crystal; symmetry; system; functional; remark; result; experiment
Ba2Ca2Ag4TeS3F4; I4mm; -; HSE; -; computed electronic band gap 2.06 eV; -
PdSe; P42/m; -; GGA-PBEsol; -; "lattice parameter a 6.713 Å; unit-cell edge length c 6.913 Å"; a = 6.72, c = 6.9 Å (tetragonal)
HfZrMoZn; P4mm, no. 99; substitutional Nb impurity at the Zr site, 1/8 substitution; GGA-PBEsol; -; N(E) within ~0.4 eV of E_F 0.819 states/eV per atom; -
Li3PrSb2; P-3m1, no. 164; -; PBEsol+U+SOC; -; "N(E) within ~0.2 eV of E_F 0.075 states/eV per atom; maximum site-projected spin moment 1.882 μB; largest single-atom μ_orb (magnitude) 1.361 μB"; -
FePt; C2/m, no. 12; (100) slab, 4.3 Å slab; GGA-PBEsol; -; "average nearest-neighbor distance 2.536 Å; slab thickness d between the centres of the outermost atoms 2.181 Å; minimum interatomic distance 2.534 Å"; -
Zr4Zn3Al; P4/mmm; (110) surface, 4.3 Å film; r²SCAN; -; N(E) within ~0.2 eV of E_F 1.183 states/eV per atom; -
sillimanite (Al2SiO5); -; substitutional Pt impurity at the Al site (6-fold site), 1/8 substitution; GGA-PBEsol; -; energy of substitution 8.36 eV; -
rocksalt ZnO; -; neutral O vacancy, simulation box of 32 atoms; r²SCAN; -; "average nearest-neighbor outward relaxation at the defect site -0.066 Å; max. displacement of host atoms 0.066 Å"; -
NbS2F2; P-1, no. 2; atomically thin sheet, 1 monolayer; rVV10; -; ionization potential (IP) 5.62 eV; -
Hf2Mn3Ge; P63/mmc, no. 194; (10-10) slab, 8.5 Å slab; GGA-PBEsol; -; work function Φ 4.18 eV; -
GeZrSSe3; P1, no. 1; -; rev-vdW-DF2; -; cell volume per atom 24.4 Å3/atom; -
Ti2B3; C2/c; Al substituting for B (site 3 of 3), 1 in 30; HSE; -; N(E) within ~0.4 eV of E_F 0.219 states/eV per atom; -
CoPt2Cu2; R3m, no. 160; (11-20) slab, 4.0 Å slab; GGA-PBEsol; -; magnetic moment 0.54 Bohr magnetons per atom; -
cubic Cs2AgFeCl6; -; (110) slab, 14.3 Å slab; HSEsol; not the ground state; ionization potential (IP) 7.12 eV; -
ZnIn2S2Se2; P1; Cu substituting for Zn, 1 in 5; GGA-PBEsol; doubtful: the moment doesn't fit the electron count, so bands are partly filled on this k-mesh; "total spin moment m_s of the cell 0.561 μB; maximum site-projected spin moment 0.157 μB"; -
MgFeRhPt; F-43m, no. 216; substitutional Ag impurity at the Rh site, 1/8 substitution; r²SCAN; -; "lattice parameter a 6.134 Å; average distance from the dopant site to its 8 nearest neighbors 2.694 Å; atomic volume change ΔΩ/Ω_0 0.994 %"; -